| Crystal | Symmetry | Functional | Remark | Harmonic average of the effective mass of holes over crystal directions [mₑ] |
|---|---|---|---|---|
| Ba₂MgO₆Se | Fm-3m | DFT-PBEsol | doubtful | 1.309 |